DFT results

crystal; case; theory; remark; areal density of contacts from the film's Zr to the electrode's Ru [per nm²]; shortest length of contacts from the film's Zr to the electrode's Ru [Å]; mean length of contacts from the film's Zr to the electrode's Ru [Å]; areal density of contacts from the film's Hf to the electrode's Ru [per nm²]; shortest length of contacts from the film's Hf to the electrode's Ru [Å]; mean length of contacts from the film's Hf to the electrode's Ru [Å]
polar o-phase (Pca21) Hf₀.₅Zr₀.₅O₂(001) with RuAl(110) top and bottom contacts shorted together; 4 cation planes thick, ordered alloy, CsCl-type RuAl strained to fit the film, abrupt single-domain model, polarization counted from cubic fluorite, at the interface that the polarization points away from; r2SCAN+rVV10; not checked against measurements; 6.3; 2.72; 3.27; 6.3; 2.76; 3.32